Crystal & Symmetry & Functional & Result \\
\hline
Rb$_3$Cr$_7$O$_{12}$ (rubidium chromium oxide) & C2/m & r2SCAN & density 5.13 g/cm³; energy above competing phases 21 meV/atom; cohesive energy 5.00 eV/atom \\
Na2Fe3O6 & C2/m & r2SCAN+U+rVV10 & density 4.12 g/cm³; energy above competing phases 55 meV/atom \\